Simulation summary

## Ta₂N (P-31m, #162), diffusion of interstitial bromine, highest-energy transition state of 3D migration, Br with 5 Ta and 3 N neighbors, host Ta off-site
r2SCAN results
nearest Br–Ta separation: 2.35 Å
nearest Br–N separation: 2.39 Å
distance from Br to the nearest ideal Ta lattice site (vacant): 1.73 Å
jump length of Br: 3.63 Å